Computed values

## NiAl (nickel monoaluminide) [Pm-3m], B trapped at a vacancy of Ni, B with 8 Al and 6 Ni neighbors, incl. vacancy formation, μ_B from α-rhombohedral B, μ_Ni from pure Ni
r2SCAN results
remark: not checked against measurements
E_sol (no ZPE): 2.73 eV

## Ti2CN [I4_1/amd], interstitial aluminum, chemically ordered alloy
RPBE on r2SCAN geometries results
remark: not checked against measurements
heat of solution of Al from bulk aluminum: 7.09 eV